According to hybrid DFT (HSE06), a (11-20)-oriented trigonal YAgSe2 surface (P-3m1, trigonal) (d_slab = 12.1 Å) has a nearest-neighbor distance averaged over all atoms of 2.702 Å, a separation of the film's two opposite outermost atomic planes of 10.67 Å and a smallest interatomic separation of 2.589 Å.